Simulation summary

1. Ir4RhCu2 (space group Immm): PET-OMAD-S (machine-learned potential) cell volume per atom 13.3 Å³ per atom
2. Mg3Y3Cu2Ga (space group P-62m), zinc on the magnesium site, 1 in 9: HSE06 near-Fermi-level density of states (DOS, window half-width ≈ 0.4 eV) 0.530 states/eV per atom
3. YRu2CP (space group Cmcm): PBEsol E_f -0.74 eV atom⁻¹
4. antifluorite Mg2Ge (space group Fm-3m), Co substituting for Mg, 1 in 32: HSE06 calculated maximum gap around the Fermi energy 0.424 eV, calculated highest occupied to lowest unoccupied eigenvalue gap 0.424 eV, net spin magnetisation per cell 3 Bohr magnetons, maximum site-projected spin moment 2.509 Bohr magnetons; vs lab value: undoped Mg2Ge (antifluorite, Fm-3m): band gap 0.54 eV (298 K)
5. Hf3ScAs2 (space group P-4m2): r2SCAN ρ_calc 10.73 g/cm3, mean nearest-neighbor separation 2.753 Å, Sc–neighbour distance averaged over the 5 closest atoms 2.743 Å, Hf–neighbour distance averaged over the 5 closest atoms 2.792 Å
6. HgZn4STe4 (space group Imm2): HSE06 E_f -0.57 eV atom⁻¹
7. MgMnZn4Se6 (space group P-6): PBEsol E_f -0.54 eV atom⁻¹
8. La9AlSn2 (space group P4/mmm), neutral aluminum antisite on the lanthanum site (site 1 of 4), 24-atom cell: HSE06 near-Fermi-level density of states (DOS, window half-width ≈ 0.4 eV) 0.910 states/eV per atom
9. Nb13Rh3 (space group Amm2), Pt substituting for Rh (next to 11 Nb and 3 Rh), 1 in 6: HSE06 substitutional energy -0.29 eV
10. Pb4SnSe2Te3 (space group Fmm2), antimony on the lead site (site 3 of 4), 1 in 12: r2SCAN (remark: doubtful: the k-mesh, or the interpolation on it, may be too coarse) unit-cell edge length a 6.331 Å, cell length b 6.396 Å, avg. dopant–NN distance (6 neighbors) 3.061 Å
11. Cd2HgMg2S4Se (space group Imm2): PBEsol near-Fermi-level density of states (DOS, window half-width ≈ 0.4 eV) 0.169 states/eV per atom
12. beta-WSi2, yttrium on the tungsten site, 1 in 9: BEEF-vdW (remark: doubtful: it includes the strain energy of another functional's geometry) substitutional energy 0.99 eV
13. NaTlO2 (space group I41/amd), (101) surface, 4.3 Å film: OFR2 VBM depth below vacuum 4.52 eV
14. La5TlSe4 (space group I4/m): SOGGA cell volume per atom 28.2 Å³ per atom
15. InAlS2 (space group P-1): r2SCAN bulk modulus K 22 GPa
16. In4AsSb3 (space group Pm), neutral antimony interstitial, 32-atom cell: PBEsol calculated highest occupied to lowest unoccupied eigenvalue gap 0.000 eV
17. RuIrNi2Al4 (space group R-3m): MACE-MPA-0 (machine-learned potential) E_f -0.74 eV atom⁻¹
18. Zr5NbC6 (space group C2/m), nitrogen on the carbon site (site 2 of 2), 1 in 18: HSE06 near-Fermi-level density of states (DOS, window half-width ≈ 0.4 eV) 0.174 states/eV per atom
19. SnSi8C (space group P1), As substituting for Si (site 1 of 8), 1 in 32: GFN1-xTB (tight binding) calculated highest occupied to lowest unoccupied eigenvalue gap 0.000 eV
20. Ti4CrN5 (space group R-3m): MVS near-Fermi-level density of states (DOS, window half-width ≈ 0.4 eV) 0.386 states/eV per atom, spin polarization around the Fermi energy -3.47 %, maximum site-projected spin moment 2.669 Bohr magnetons
21. NiCu2Sn4 (space group C2/m): PBEsol cell volume per atom 18.6 Å³ per atom
22. TbNiBC (space group P4/nmm): HSE06 near-Fermi-level density of states (DOS, window half-width ≈ 0.4 eV) 0.153 states/eV per atom, spin polarization around the Fermi energy 11.66 %, maximum site-projected spin moment 5.951 Bohr magnetons
23. Ca2GdO3 (space group C2/m), hafnium on the calcium site, 1 in 8: HSE06 (remark: doubtful: the cell isn't fully relaxed) near-Fermi-level density of states (DOS, window half-width ≈ 0.4 eV) 0.130 states/eV per atom, net spin magnetisation per cell 0.070 Bohr magnetons, maximum site-projected spin moment 7.146 Bohr magnetons
24. RbSO2H (space group C2/m), nitrogen on the oxygen site (site 2 of 3), 1 in 16: LDA (remark: doubtful: it includes the strain energy of another functional's geometry) substitutional energy 4.80 eV